First-principles data

With HSE06+SOC, we obtain for the Sn₀.₀₆₂₅Si₀.₉₃₇₅–Ge₀.₄₃₇₅Si₀.₅₆₂₅ heterointerface (substrate: Si(001)) a ΔE_c (Ge0.4375Si0.5625 relative to Sn0.0625Si0.9375) of 0.172 eV, a ΔE_v (Sn0.0625Si0.9375 relative to Ge0.4375Si0.5625) of -0.201 eV, a calculated E_g(Sn0.0625Si0.9375) of 0.846 eV and a calculated E_g(Ge0.4375Si0.5625) of 0.816 eV.
Calculations on a BaMg₂As₂(0001)/La₂O₂Te(101) heterostructure with r2SCAN+rVV10 with HSE06 band edges yield a ΔE_v (BaMg₂As₂ relative to La₂O₂Te) of 0.43 eV and a ΔE_c (BaMg₂As₂ relative to La₂O₂Te) of -0.61 eV.
Calculations on amorphous SiO2/largely crystalline HfO2 with an oxide layer of 75% Mg and 25% Ga with r2SCAN with HSE06's opening (remark: a learned potential made the glass) yield a calculated bandgap (slab calculation) of 4.904 eV.
Calculations on a TbMg(100)/La₂Si₂O₇(011) stack with r2SCAN+rVV10 (remark: this method failed a lab check: work of separation) yield a work of separation of 1.18 J m⁻².
Calculations on 4H-SiC covered by a-Ga₀.₇Zr₀.₃O₁.₆₅ with r2SCAN with hybrid band edges (remark: a learned potential made the glass) yield a ΔE_v (4H-SiC relative to Ga₀.₇Zr₀.₃O₁.₆₅) of 2.327 eV.
Calculations on a Co₂FeAl(100)/hexagonal ZnS(10-10) [4H polytype] stack with r2SCAN+rVV10 (remark: this method failed a lab check: work of separation) yield a work of separation of 2.00 J m⁻².
With r2SCAN+rVV10, we obtain for a Nb₃B₂(100)/Ca₃SnO(110) stack a minimum distance across the interface d_min of 2.55 Å and an interface dipole of 1.90 eV.
Calculations on a MoSi₂(110)/Sb₂S₃(100) stack with r2SCAN+rVV10 yield a minimum distance across the interface d_min of 2.22 Å and an interface dipole of -0.55 eV.
Calculations on Ti₂C(100)/Sb₂Se₃(100) with r2SCAN+rVV10 with HSE06 band edges (remark: this method failed a lab check: a barrier's change between two metals on one substrate) yield a Schottky barrier Φ_n of 0.65 eV and a Schottky barrier Φ_p of 0.69 eV.
Calculations on a Bi₂Se₃O₁₀(110)/Sr₃As₄(010) stack with r2SCAN+rVV10 yield a work of separation of 0.68 J m⁻², a minimum distance across the interface d_min of 2.42 Å and an interface dipole of 0.49 eV.
With r2SCAN meta-GGA, we obtain for NbIr in contact with α-Ga₂O₃(11-20) an interface energy of -1.75 J m⁻².
With r2SCAN+rVV10, we obtain for a PtSn₂(110)/cubic ZnS(110) stack a minimum distance across the interface d_min of 2.59 Å and an interface dipole of -0.58 eV.
With r2SCAN+rVV10, we obtain for a ZrS₃(001)/CaMnO₃(100) stack a work of separation of 0.40 J m⁻², a minimum distance across the interface d_min of 3.11 Å and an interface dipole of -0.32 eV.
With r2SCAN+rVV10, we obtain for a BeO(10-10)/SnO(001) stack a work of separation of 0.28 J m⁻², a minimum distance across the interface d_min of 3.20 Å and an interface dipole of 0.16 eV.
With HSE06+SOC, we obtain for the GaSb₀.₁₂₅As₀.₈₇₅–GaAs heterointerface (substrate: GaAs(001)) a ΔE_c (GaAs relative to GaSb0.125As0.875) of 0.032 eV, a ΔE_v (GaSb0.125As0.875 relative to GaAs) of 0.215 eV, a calculated E_g(GaSb0.125As0.875) of 1.057 eV and a calculated E_g(GaAs) of 1.304 eV.
Calculations on the Al₀.₆₈₇₅In₀.₃₁₂₅N–Ga₀.₁₂₅Al₀.₈₇₅N heterointerface (substrate: GaN(0001)) with HSE06+SOC yield a ΔE_c (Ga0.125Al0.875N relative to Al0.6875In0.3125N) of 1.369 eV, a calculated E_g(Al0.6875In0.3125N) of 2.908 eV and a calculated E_g(Ga0.125Al0.875N) of 4.799 eV.
With r2SCAN+rVV10, we obtain for a Ti₂AlC(0001)/ZnGa₂S₄(100) stack a minimum distance across the interface d_min of 2.29 Å and an interface dipole of -1.21 eV.
Calculations on SiO₂/Si(001) interface with C substituted for Si, modeled with a dimer (areal density 1.69 × 10¹⁴ cm⁻²) with HSE06 hybrid DFT (remark: energies inside the oxide are probably several eV too high; an idealized interface; this method failed its lab check) yield a relative energy when substituting for Si in the bulk-like region of Si (main interface site = 0) of 0.83 eV, a relative energy (Si site in the 2nd Si atomic layer vs. main interface site) of 0.00 eV and a relative energy (Si site in bulk-like SiO₂ vs. main interface site) of 5.16 eV.
With r2SCAN+rVV10, we obtain for a Nb(110)/TlCl(110) stack a minimum distance across the interface d_min of 2.56 Å and an interface dipole of 0.58 eV.
Calculations on C2/m Ni3Sn4(001) on I-42m Cu2CdGeSe4(001) with r2SCAN+rVV10 (remark: this method failed a lab check: work of separation) yield a work of separation of 0.87 J m⁻².
With r2SCAN meta-GGA, we obtain for InBi on β-Ga2O3(100) an interface energy of 1.11 J m⁻².
Calculations on a FeS₂(100)/FeP₂(101) stack with r2SCAN+rVV10 yield a work of separation of 2.83 J m⁻², a minimum distance across the interface d_min of 2.15 Å and an interface dipole of -0.27 eV.
Calculations on NiAs₂ in contact with AlGaN₂(10-10) with r2SCAN with HSE06 band edges (remark: this method failed its lab check) yield a Schottky barrier Φ_n of 1.47 eV and a Schottky barrier Φ_p of 2.71 eV.
Calculations on an Ar(110)/Mg₂Ge(110) stack with r2SCAN+rVV10 yield a work of separation of 0.05 J m⁻², a minimum distance across the interface d_min of 4.00 Å and an interface dipole of -0.21 eV.
With r2SCAN meta-GGA, we obtain for HfSi₂ in contact with Si(001), with S segregated at the interface an interface energy of 0.80 J m⁻².
With r2SCAN meta-GGA, we obtain for GaN covered by a-P₀.₈Si₀.₂O₂.₄ (remark: a learned potential made the glass) a gate dielectric density of 1.884 g/cm^3 and an electronic dielectric constant of the gate insulator of 1.947.
With r2SCAN+rVV10, we obtain for a TiC(100)/hexagonal CuI(10-10) stack a minimum distance across the interface d_min of 1.92 Å and an interface dipole of -0.48 eV.
With r2SCAN+rVV10, we obtain for a PtSn₂(110)/cubic TaN(100) stack a work of separation of 1.62 J m⁻², a minimum distance across the interface d_min of 2.64 Å and a work function of PtSn₂ minus that of TaN of 1.49 eV.
Calculations on NbRu(110)/Y₂SiO₅(20-1) with r2SCAN+rVV10 with HSE06 band edges (remark: this method failed a lab check: a barrier's change between two metals on one substrate) yield a Schottky barrier Φ_n of 1.88 eV and a Schottky barrier Φ_p of 4.68 eV.
Calculations on Fm-3m Th(100) on P63/mmc BN(0001) with r2SCAN+rVV10 (remark: this method failed a lab check: work of separation) yield a work of separation of 0.35 J m⁻².
Calculations on Al0.9375Ga0.0625N/Al0.625Ga0.375N on GaN(0001) with HSE06+SOC yield a ΔE_c (Al₀.₆₂₅Ga₀.₃₇₅N relative to Al₀.₉₃₇₅Ga₀.₀₆₂₅N) of -0.479 eV, a calculated E_g(Al₀.₉₃₇₅Ga₀.₀₆₂₅N) of 4.930 eV and a calculated E_g(Al₀.₆₂₅Ga₀.₃₇₅N) of 4.310 eV.
Calculations on 4H-SiC covered by a-PO₂.₁₄N₀.₂₄ with r2SCAN meta-GGA (remark: a learned potential made the glass) yield a gate dielectric density of 1.888 g/cm^3 and an electronic dielectric constant of the gate insulator of 2.033.